First-principles data

formula	symmetry	case	method	remark	result
Na₃MnH₆	R3̄	-	PBEsol	-	largest spin moment on one atom 1.675 μB
Gd₃RbTl₂S₆	C2/m	-	LDA	-	largest spin moment on one atom 6.906 μB
β-cobalt pyroarsenate	-	at 15 GPa	PBEsol+U+SOC	-	largest spin moment on one atom 2.725 μB; largest orbital moment on one atom, in size 0.153 μB
CoPt₃O₆	Cmmm	at 4 GPa	PBEsol	not the ground state	largest spin moment on one atom 2.529 μB